Si, aluminum–iron defect pair (Al_{Si}–Fe_{i}), charge 0, spin 3/2, about Cs symmetry, nucleus: Si with 4 Si at 2.36 to 2.42 Å and 1 Fe at 2.72 Å, 2.72 Å from the atom with the most spin, mean of 2 alike
functional: HSE06 hybrid DFT
Voronoi spin population of the atom: 0.009 electrons
s-orbital spin population in the atom's PAW sphere: 0.002 electrons
local p-channel spin population (PAW-sphere projection): 0.005 electrons

bare, unpassivated (001) surface of the C54 polymorph of TiSi2, Si atom (bonded to H and 3 Cl) of intact adsorbed SiHCl3, areal coverage of 0.64 per square nanometer
functional: r²SCAN ΔSCF on r²SCAN+rVV10 geometries
remark: not checked against measurements; the thin slab distorts; the surface is metastable, as it has a lower form; at best metastable, as a reacted form is lower
shift in silicon 2p3/2 binding energy, after addition of the substrate's work function before adsorption, from that of silicon bonded to H and 3 Cl in SiHCl3 vapour: -2.54 eV
initial-state part of the Si 2p3/2 shift (relative to Si bonded to H and 3 Cl in gaseous SiHCl3, after adding the adsorbate-free surface's work function): 0.70 eV
final-state (screening) part of the Si 2p3/2 shift (relative to Si bonded to H and 3 Cl in gaseous SiHCl3, after adding the adsorbate-free surface's work function): -3.24 eV

hydrogen transfer from adsorbed CH3N to the Si-terminated (10-11) surface of hexagonal MoSi2 to form adsorbed CH2N
functional: RPBE//rev-vdW-DF2
ETS − EIS, with the adsorbed reactant as initial state: 0.95 eV

Mo(cyclo[CCHCHCHCH]) adsorbed at the (110) face of Mo
functional: rev-vdW-DF2
minimum Mo(ads)-Mo(surf) bond distance: 2.44 Å
nearest surface Mo distance from adsorbate C: 2.16 Å
r(Mo–C) within the adsorbate: 2.13 Å
longest C–C bond in the adsorbed species: 1.48 Å

CNC(CH2)NC* dissociation into CH2CNC* and CN* on Co(0001)
functional: rev-vdW-DF2
remark: this method missed its lab check
ETS − EIS, with the adsorbed reactant as initial state: 1.16 eV

gas-phase reaction MoCl5 → MoCl4 + Cl
functional: PBE0-D3(BJ)
length of the Mo-Cl bond to the dissociating ligand before dissociation: 2.291 Å
summed Wiberg-Mayer bond order to the departing ligand: 0.89
relaxed stretching force constant of the bond being broken: 210 N/m
q_Bader(LG), reactant (LG = leaving group): -0.46 e
non-ZPE-corrected dissociation energy to fragments in their unrelaxed geometries: 248 kJ/mol

the gas-phase reaction TeCl2 + NH3 → TeCl(NH2) + HCl
functional: ωB97M-V//PBE0-D3(BJ)
remark: not checked against measurements; the saddle lies below the separated products; the barrier from the reactants' complex may be much higher
single-step enthalpy of the transition state relative to separated reactants at 298 K: 19.1 kJ/mol
ΔG‡ (298 K, 1 bar), one step, relative to separated reactants: 64 kJ/mol
ΔG‡ (500 K, 1 bar), one step, relative to separated reactants: 96 kJ/mol
ΔG‡ (700 K, 1 bar), one step, relative to separated reactants: 128 kJ/mol

surface reaction Ru(CH2C(CH)CH2)(CO)3* = Ru(CO)3* + CH2C(CH)CH2* at Ru(0001)
functional: rev-vdW-DF2
remark: this method puts whole depositions too far uphill; a ligand is bound by another atom than usual
reaction energy E_rxn, non-interacting separate adsorbates: -0.03 eV

clean Cu(111), reaction CHO2* + H2 → HCOOH + H* at a full inhibitor layer of HCOOH (bound by HCOOH → CHO2* + ½ H2; 6.7 per nm²), 1.48 nm² supercell
functional: r²SCAN+rVV10
remark: this method missed its lab check on layers' densities and losses
reaction barrier from the adsorbed state: 0.58 eV
saddle-point energy relative to the isolated reactants: 0.48 eV
ΔE, separated reactants → adsorbed products: -0.50 eV
energy of the separated products relative to the separated reactants: 0.57 eV
by-product desorption energy: 1.08 eV

amorphous Al2O3 with 7.2 OH/nm², tricarbonyl(trimethylenemethane)ruthenium adsorbed, 1.11 nm² supercell
functional: HSE06-D3(BJ)//r²SCAN+rVV10
remark: not checked against measurements; one patch of a glass that a learned potential made; the slab has a lower form
adsorption energy of the intact molecule, negative when bound: -0.84 eV

H-Ge(110) surface with each top Ge atom singly terminated, etch step (*Ge)(*GeH)2GeH + H2O(g) + H2O(g) → (*GeH)2GeH(OH) + *GeH + H2O(g) (H2O breaking the Ge-Ge back bond, with a second H2O as the proton's relay), 1.36 nm² surface cell
functional: transition-state theory on HSE06-D3(BJ)//r²SCAN+rVV10
remark: r2SCAN+rVV10 missed its lab check on barriers
common logarithm of the rate coefficient in s⁻¹ for crossing the barrier from the adsorbed state at 25 °C: -20.7
common logarithm of the rate coefficient in s⁻¹ for crossing the barrier from the adsorbed state at 250 °C: -7.9
common logarithm of the rate coefficient in s⁻¹ for crossing the barrier from the adsorbed state at 600 °C: -1.3

HCHO* dissociation to CH2* + O* on F/Ir(111) with 13.6 F atoms/nm², surface cell area 1.03 nm²
functional: harmonic transition-state theory on rev-vdW-DF2
remark: this method missed its lab check on clean surfaces' barriers; the barrier may be too high, as the path starts above the reactants' lowest state; any barrier to entering the layer is left out
common logarithm of the reaction probability per surface collision from the gas phase at 300 °C, layer blocking not included: -3.0

an isolated pair of neutral Sc and Nb atoms, lowest electronic state found, relative to the separate atoms
functional: scalar-relativistic PBE0
remark: not checked against measurements
E_int at R = 2 Å: -1.349 eV

monoclinic ZrO2 (No. 14), arsenic at the oxygen position (AsO), charge +2, spin 1/2, on the O site with 3 Zr at a mean 2.09 Å, about C1 symmetry, nucleus: O with 3 Zr at 2.04 to 2.15 Å, 2.67 Å from the atom with the most spin
functional: HSE06 hybrid DFT
remark: this charge is never the stable one
¹⁷O HFC principal value Aii (lowest in magnitude): -8.96 MHz
¹⁷O HFC principal value Aii (second largest in magnitude): -9.12 MHz
¹⁷O HFC principal value Aii (greatest in magnitude): -28.1 MHz
core contribution to the ¹⁷O Fermi contact term: 5.09 MHz

SiH3OH* dissociation to SiH2OH* + H* over the Ru/Si-terminated CsCl-type RuSi(110) slab
functional: optB88-vdW//rev-vdW-DF2
remark: the same calculation in rev-vdW-DF2 missed its lab check; it probably has a faster way to split
ETS − EIS, with the adsorbed reactant as initial state: 0.35 eV
transition-state energy relative to the gas-phase reactant: -1.21 eV

β-Ga2O3(010) prehydroxylated to 5.8 terminal and 5.8 bridging OH per nm² and then modified by exchanging 11.6 OH per nm² for Br, removal of one surface atom as GaBr3(g), 1.37 nm² surface cell
functional: r²SCAN+rVV10
remark: not checked against measurements; a rebuilt layer, which a real surface needn't reach; an upper bound
energy required for removal at the least strongly held site found, any ligands being taken from the surface: 1.03 eV

interstitial hydrogen near the interface between Si4O5N2 and Si(001), depth 2.4 Å in Si (interface 1), bonded to 2 Si in charge state +1 and to 1 Si in charge state -1
functional: HSE06 hybrid DFT
remark: one site in one model
M_tot (spin) for charge state 0: 1 Bohr magnetons
d(H–Si), shortest bond of the H atom, q = 0: 1.578 Å
IAO-based partial atomic charge on H at total charge 0: -0.10 e
maximum Hirshfeld spin moment on a single atom (Si), charge state 0: 0.29 Bohr magnetons

the gas-phase reaction GeCl4(PH3) → GeCl4 + PH3
functional: ωB97M(2)//PBE0-D3(BJ)
remark: not checked against measurements; a ligand is only loosely held
bond dissociation enthalpy at 298 K: 2.5 kJ/mol

Y + I system (two neutral atoms in free space), in the lowest electronic state located
functional: scalar-relativistic r²SCAN
excitation energy from the lowest to the next electron configuration found at 1.3 Å: 0.12 eV
excitation energy from the lowest to the next electron configuration found at 1.4 Å: 0.11 eV
excitation energy from the lowest to the next electron configuration found at 1.5 Å: 0.06 eV
excitation energy from the lowest to the next electron configuration found at 1.6 Å: 0.35 eV
excitation energy from the lowest to the next electron configuration found at 1.8 Å: 0.19 eV
excitation energy from the lowest to the next electron configuration found at 2 Å: 0.29 eV

pristine (100) surface of TiN, reaction [C4H9S]* + SiH2I2 → I* + [C4H9S]SiH2I* at a full inhibitor layer of butanethiol (bound by BuSH → C4H9S* + ½ H2; 5.6 per nm²), less one molecule per cell,, lateral cell area 1.78 nm², under 10 Pa of gas
functional: transition-state theory on optB88-vdW//r²SCAN+rVV10
remark: not checked against measurements; other bonds change too; the reference layer relaxed to a lower form; with estimated vibrations
base-10 logarithm of the unimolecular rate constant from the adsorbed state in s⁻¹ at 400 °C: 3.1

W on the Si site at the (114)[1-10] symmetric tilt grain boundary in C11b WSi2, on an Si site 1.9 Å from the boundary plane, one antisite atom per 0.82 nm²
functional: r2SCAN meta-GGA
remark: not checked against measurements
bulk-to-segregation-site energy difference for the solute, substitutional in bulk WSi2 as reference (negative = exothermic segregation): -1.54 eV

Cl on O's site in amorphous In-Ga oxide (In:Ga = 1:2), at an O site originally bonded to Ga at 1.87 Å, Ga at 1.88 Å, Ga at 2.04 Å
functional: HISS
remark: a learned potential made the glass; not checked against measurements; one site in one model
O vacancy filling energy relative to ½Cl2 (q = 0 empty, q = +1 filled, EF at the CBM, negative if exothermic): -1.77 eV
O vacancy filling energy relative to ½Cl2 (q = +2 empty, q = +1 filled, EF at the CBM, negative if exothermic): -2.09 eV

H-terminated 4H-SiC(0001) with bilayer steps, band of the bend of CH bonded to three Si (4 modes per cell) at the reacting site before the step H* + H* → H2(g) (at two neighbouring atoms of a step's edge (C-H and C-H); with very narrow terraces), cell area 2.6 nm²
functional: r²SCAN+rVV10
lowest harmonic normal-mode frequency within the band: 947 cm^-1
highest harmonic frequency in the band: 983 cm^-1
band position in the harmonic approximation with the electric vector perpendicular to the surface: 983 cm^-1
IR frequency in the harmonic approximation, with the E-field along the surface: 955 cm^-1

Si2N2O (Cmc21), C on N's site next to interstitial H, charge -1, spin 1/2, about C1 symmetry, nucleus: C with 1 H at 1.76 Å and 3 Si at 1.77 to 1.78 Å, part of the defect, 1.76 Å from the atom with the most spin
functional: DD-PBE0 on HSE06 geometries
remark: this charge is never the stable one
A_iso(¹³C): 60.4 MHz
dipolar part of the ¹³C hyperfine interaction, (A∥ − A_iso)/2: 33.0 MHz
Voronoi spin population of the atom: 0.360 electrons